Within r²SCAN, Sc3Ru2Cu (Cmmm, No. 65) is found to have a density of 6.737 g/cm³, a mean distance to the nearest neighbour of 2.747 Å, a lattice constant a of 4.523 Å, a lattice constant b of 13.44 Å, a lattice constant c of 3.248 Å and a mean distance from the Cu site to its 8 nearest neighbours of 2.802 Å. Within r²SCAN, V5Co (Cmmm, No. 65) is found to have a density of 6.913 g/cm³, a mean distance to the nearest neighbour of 2.496 Å, a lattice constant a of 4.190 Å, a lattice constant b of 12.26 Å, a lattice constant c of 2.935 Å and a mean distance from the Co site to its 14 nearest neighbours of 2.695 Å. MgAuZn (Pm) was studied in GGA-PBEsol, where its density equals 9.739 g/cm³, its mean distance to the nearest neighbour equals 2.788 Å, its lattice constant a equals 4.017 Å, its lattice constant b equals 3.924 Å, its lattice constant c equals 6.511 Å and its β of the conventional cell equals 107.8 °. Within r²SCAN, La2RuPd (Fm-3m, No. 225) is found to have a density of 8.607 g/cm³, a mean distance to the nearest neighbour of 3.121 Å, a lattice constant a of 7.208 Å and a mean distance from the La site to its 8 nearest neighbours of 3.121 Å. Within r²SCAN, In4LiI5 (R-3m, No. 166) is found to have a density of 4.650 g/cm³, a mean distance to the nearest neighbour of 3.372 Å, a lattice constant a of 4.710 Å, a lattice constant c of 61.39 Å and a mean distance from the In site to its 6 nearest neighbours of 3.471 Å. Within r²SCAN, RhTi3 (Pm-3m) is found to have a density of 6.421 g/cm³, a mean distance to the nearest neighbour of 2.825 Å, a lattice constant a of 3.995 Å and a mean distance from the Ti site to its 12 nearest neighbours of 2.825 Å. K2PdCl3Br (Amm2, No. 38) was studied in HSE, where its density equals 2.791 g/cm³, its mean distance to the nearest neighbour equals 2.608 Å, its lattice constant a equals 4.220 Å, its lattice constant b equals 10.48 Å, its lattice constant c equals 9.979 Å and its mean distance from K to its 8 nearest neighbours equals 3.325 Å. Within r2SCAN+rVV10, rock-salt CaO (Fm-3m) is found to have a density of 3.410 g/cm³, a mean distance to the nearest neighbour of 2.390 Å, a lattice constant a of 4.780 Å and a mean distance from the Ca site to its 4 nearest neighbours of 2.390 Å. Experiment gives CaO (Fm-3m) a density of 3.4 g/cm³ (cubic, 293 K) and a = 4.8 Å (sodium chloride structure, 298 K). Within r²SCAN, Cu2Sn3 (P-3m1, No. 164) is found to have a density of 7.612 g/cm³, a mean distance to the nearest neighbour of 2.685 Å, a lattice constant a of 4.314 Å, a lattice constant c of 6.539 Å and a mean distance from the Sn site to its first shell of neighbours of 3.051 Å. Pd3Zn (Pm-3m, No. 221) (-0.75% biaxial strain in the (001) plane) was studied in r²SCAN, where its density equals 11.03 g/cm³, its mean distance to the nearest neighbour equals 2.717 Å, its shortest distance from Zn to its first shell of neighbours equals 2.717 Å, its longest distance from Zn to its first shell of neighbours equals 2.745 Å and its strain normal to the (001) plane equals 1.247 %. Nb4S3Se5 (P3m1) (-2.4% uniaxial strain along [1-100]) was studied in r2SCAN+D3(BJ), where its density equals 5.686 g/cm³, its mean distance to the nearest neighbour equals 2.518 Å, its shortest distance from Se to its first shell of neighbours equals 2.570 Å, its longest distance from Se to its first shell of neighbours equals 2.609 Å and its mean transverse strain equals 0.608 %. CdSn2Te2Se (C2, No. 5) was studied in r²SCAN, where its density equals 6.438 g/cm³, its mean distance to the nearest neighbour equals 2.932 Å, its lattice constant a equals 7.586 Å, its lattice constant b equals 13.03 Å, its lattice constant c equals 7.594 Å and its β of the conventional cell equals 109.9 °. KLiHgS2 (I-4m2, No. 119) was studied in HSE, where its density equals 4.370 g/cm³, its mean distance to the nearest neighbour equals 2.752 Å, its lattice constant a equals 4.161 Å, its lattice constant c equals 13.64 Å and its mean distance from the Hg site to its 4 nearest neighbours equals 2.562 Å. CuAu2In (P4/mmm) was studied in r²SCAN, where its density equals 13.94 g/cm³, its mean distance to the nearest neighbour equals 2.847 Å, its lattice constant a equals 4.228 Å, its lattice constant c equals 3.813 Å and its mean distance from the Cu site to its 12 nearest neighbours equals 2.894 Å. Within r²SCAN, MgY2ScAs (P4/mmm) is found to have a density of 3.568 g/cm³, a mean distance to the nearest neighbour of 2.843 Å, a lattice constant a of 5.447 Å, a lattice constant c of 5.052 Å and a mean distance from the As site to its 6 nearest neighbours of 2.657 Å. Bi2AsN (P4/mmm, No. 123) was studied in GGA-PBEsol, where its density equals 9.711 g/cm³, its mean distance to the nearest neighbour equals 2.778 Å, its lattice constant a equals 3.950 Å, its lattice constant c equals 5.555 Å and its mean distance from the Bi site to its 6 nearest neighbours equals 2.788 Å. Within r²SCAN, MnVCo6Al4 (I4/mmm, No. 139) (remark: doubtful) is found to have a density of 6.798 g/cm³, a mean distance to the nearest neighbour of 2.456 Å, a lattice constant a of 4.002 Å, a lattice constant c of 17.31 Å, a mean distance from Mn to its 8 nearest neighbours of 2.453 Å and a mean distance from V to its 8 nearest neighbours of 2.453 Å. Within r²SCAN, AlGaF6 (R-3, No. 148) is found to have a density of 3.941 g/cm³, a mean distance to the nearest neighbour of 1.816 Å, a lattice constant a of 4.903 Å, a lattice constant c of 12.79 Å and a mean distance from the Al site to its 6 nearest neighbours of 1.806 Å. Within r²SCAN, BaCN2 (R-3m) is found to have a density of 3.602 g/cm³, a mean distance to the nearest neighbour of 1.629 Å, a lattice constant a of 4.300 Å, a lattice constant c of 15.32 Å and a mean distance from the Ba site to its 6 nearest neighbours of 2.811 Å. When BaCN2 (orthorhombic, Pn21a or Pnma) is measured, the density is 3.11 g/cm³ (single crystal, X-ray density, X-ray diffraction). Within r²SCAN, Fr6H2BrCl3 (Cm) is found to have a density of 4.887 g/cm³, a mean distance to the nearest neighbour of 3.454 Å, a lattice constant a of 25.94 Å, a lattice constant b of 4.944 Å, a lattice constant c of 8.567 Å and a β of the conventional cell of 109.3 °. Within r²SCAN, antifluorite Li2Te (-1.5% biaxial strain in the (001) plane) is found to have a density of 3.473 g/cm³, a mean distance to the nearest neighbour of 2.801 Å, a shortest distance from Li to its first shell of neighbours of 2.801 Å, a longest distance from Li to its first shell of neighbours of 2.801 Å and a strain normal to the (001) plane of 0.973 %. As measured, unstrained Li2Te (fluorite, Fm-3m) has a density of 3.39 g/cm³ (X-ray). Within r²SCAN, TiAuAl (Immm, No. 71) is found to have a density of 9.296 g/cm³, a mean distance to the nearest neighbour of 2.623 Å, a lattice constant a of 4.395 Å, a lattice constant b of 5.611 Å, a lattice constant c of 7.876 Å and a shortest distance from Au to another atom of 2.543 Å. AlTe (C2/m, No. 12) was studied in r2SCAN+D3(BJ), where its density equals 4.076 g/cm³, its mean distance to the nearest neighbour equals 2.604 Å, its lattice constant a equals 18.00 Å, its lattice constant b equals 4.093 Å, its lattice constant c equals 10.71 Å and its β of the conventional cell equals 106.7 °. Y4ZnAl (P4/mmm, No. 123) was studied in r²SCAN, where its density equals 4.609 g/cm³, its mean distance to the nearest neighbour equals 3.101 Å, its lattice constant a equals 3.562 Å, its lattice constant c equals 12.72 Å and its mean distance from the Y site to its first shell of neighbours equals 3.378 Å.